[DFT (LDA)] CsNa2Bi in P-3m1, (10-11) surface, 8.9 Å film: electron affinity (EA) = 2.73 eV
[DFT-PBEsol] Mg5PdZn2 in Fmmm, Ni substituting for Pd, 1 in 4: substitutional energy = 1.49 eV
[DFT-PBEsol] orthorhombic Ba5Ga2In in Fmmm, no. 69, Sn-on-Ga substitution, 1 of 8 replaced: N(E) within ~0.4 eV of EF = 1.156 states/eV per atom
[DFT (LDA)] orthorhombic AlB4Ti3 in Pmmm, no. 47, In-on-Al substitution, 1 of 4 replaced (remark: doubtful: it includes the strain energy of another functional's geometry): substitutional energy = 1.00 eV
[DFT-PBEsol] tetragonal AgMg4Sc3 in P4/mmm, no. 123, Ti-on-Sc substitution (14-fold site), 1 of 12 replaced: substitutional energy = 0.68 eV
[DFT (LDA)] A15 Nb3Pt in Pm-3n, no. 223, Pb-on-Nb substitution, with 16.7% lead: N(E) within ~0.4 eV of EF = 0.890 states/eV per atom
[DFT (LDA)] rhombohedral F3HgNa(11-20) in R3c, no. 161, film thickness 5.9 Å: valence band maximum below the vacuum level = 7.33 eV
[DFT-PBEsol] monoclinic Mg2Ni3O8 in C2/m, no. 12, S-on-O substitution (next to 1 Mg and 2 Ni), 1 of 16 replaced: substitutional energy = 1.40 eV
[r²SCAN+D3(BJ)] rhombohedral IrKS2(11-20) in R-3m, no. 166, film thickness 7.4 Å: γ_surf = 1.14 J/m2
[PBEsol+DMFT] FeCo2Ga in Fm-3m, Cr substituting for Fe, 1 in 8: max. long-lived d moment (PM state) = 2.568 μB, maximum instantaneous local moment of a d shell = 3.007 μB
[hybrid DFT (HSE06)] Cd3Se2Te in P31m, Al substituting for Cd (next to 4 Se), 1 in 18 (remark: doubtful: it includes the strain energy of another functional's geometry): substitutional energy = 0.67 eV
[vdW-DF2] monoclinic La2W3O12 (lanthanum(III) tungstate) in C2/c, no. 15, Cd-on-La substitution, 1 of 4 replaced: cell spin magnetic moment = 1 μB, largest on-site spin moment = 0.563 μB
[HSEsol] orthorhombic PtGe2 (platinum digermanide) in Pnnm, no. 58, (110)-oriented surface, film thickness 16.9 Å: calculated band gap = 0.00 eV [lab value: bulk PtGe2 (Pnnm): band gap = 0 eV (metallic, no gap)]
[DFT-PBEsol] monoclinic Ge4Ta3Zr2 in P21/c, no. 14: N(E) within ~0.4 eV of EF = 0.364 states/eV per atom
[hybrid DFT (HSE06)] rhombohedral BaHfS3 (barium hafnium sulfide) in R-3c, no. 167: volume per atom = 24.6 Å3/atom
[DFT (LDA)] orthorhombic Ir2MoTi3(100) in Cmmm, no. 65, film thickness 10.9 Å: N(E) within ~0.2 eV of EF = 0.764 states/eV per atom